Computed values

## hexagonal LaHBr2 (space group P6_3/mmc, #194)
HSEsol results
computed minimum direct band gap: 4.882 eV

## monoclinic RhInBr6 (space group C2, #5), 2D sheet, 1 layer
HSE06+D3 results
computed minimum direct band gap: 3.402 eV